compound; space group; case; expt.; functional; remark; result
Ni2GaSeS2; P1; -; -; r2SCAN meta-GGA; -; "mean on site force constant (Ni) 115 N/m; mean on site force constant (Ga) 159 N/m; mean on site force constant (Se) 150 N/m; mean on site force constant (S) 169 N/m"
w-BN; P63mc; -; "density = 3.48 g/cm³ (wurtzite, 300 K); BN (zincblende, F-43m): cohesive energy = 6.8 eV per atom"; r2SCAN meta-GGA; -; "energy above hull 78 meV/atom; cohesive energy 6.79 eV/atom; density 3.49 g/cm³"
lithium zirconium nitride (Li2ZrN2); P-3m1; at 300 K; -; r2SCAN meta-GGA; -; "frequency below which heat is carried in 100 nm grains (50%) 155 cm-1; frequency below which heat is carried in 100 nm grains (90%) 389 cm-1"
MnP-type platinum monogermanide; -; at 600 K; -; r2SCAN meta-GGA; "metallic, and in good metals electrons carry most of the heat; by r2SCAN, their part is 33 W/(m K) at 300 K; the lattice part leaves out scattering by electrons, so may be too high"; "lattice thermal conductivity 1.2 W/(m K); isotopically pure lattice thermal conductivity 1.2 W/(m K); lattice thermal conductivity in 100 nm grains 1.0 W/(m K); lattice thermal diffusivity 0.47 mm²/s; isochoric heat capacity 2.49 MJ/(m³ K); heat capacity weighted anharmonic linewidth percent of frequency 6.4"
ordered ScAs0.25P0.75; Cmmm; -; -; r2SCAN meta-GGA; -; "plasma energy 2.5 eV; root mean square Fermi speed 0.67 ×10⁶ m/s; coupling weighted logarithmic mean phonon energy 30 meV; coupling weighted root mean square phonon energy 33 meV; lambda times mean square phonon energy 120 meV²; phonon energy below which half of lambda lies 35 meV"
Ca3Ni3Si2; Pnma; -; -; GGA-PBEsol; -; highest phonon energy 52 meV
SrAuAl; P2_13; -; -; PBEsol with spin–orbit coupling; -; highest phonon energy 40 meV
Bi3ScS6; P2_1/m; -; -; r2SCAN with spin–orbit coupling; The undoped crystal's own electrons and holes change the coefficient by 10 μV/K or more up to 10¹⁹ per cm³ at 900 K, and the second set's often at heavier doping and lower temperature too. Those values hang on the gap, and on giving electrons and holes the same relaxation time. r2SCAN usually makes a gap too narrow. HSE06 gives these bands a gap of 1.07 eV; "undoped Seebeck coefficient with scattering by density of states (600 K) -296 μV/K; undoped Seebeck coefficient with scattering by density of states (900 K) -200 μV/K"
Mn2Fe21B6; Fm-3m; -; -; r2SCAN meta-GGA; -; "highest mode slope 4.8 cm-1/GPa; highest mode Gruneisen parameter 1.31; least Gruneisen parameter of modes from 50 cm-1 0.3; bulk modulus 166 GPa"
β-Mg3As2; P-3m1; at 300 K; -; r2SCAN meta-GGA; -; "cubic forces at classical thermal displacements percent of harmonic 20; four phonon percent of heat carrying phonons scattering 15; tunnelling percent of conductivity 11"
magnesium metasilicate (MgSiO3); Pbca; holes; -; r2SCAN with spin–orbit coupling; The holes are so heavy that they may hop rather than move in bands, which the calculation assumes; "Seebeck coefficient at 600 K (doping 1e+18 per cm³) 774 μV/K; Seebeck coefficient at 600 K (doping 1e+19 per cm³) 576 μV/K; Seebeck coefficient at 600 K (doping 1e+20 per cm³) 377 μV/K; Seebeck coefficient at 600 K (doping 1e+21 per cm³) 176 μV/K"
ScAlO3; R-3; holes; -; r2SCAN with spin–orbit coupling; -; "highest power factor over relaxation time (300 K) 32 ×10¹⁰ W/(m K² s); highest power factor over relaxation time (600 K) 40 ×10¹⁰ W/(m K² s); highest power factor over relaxation time (900 K) 42 ×10¹⁰ W/(m K² s)"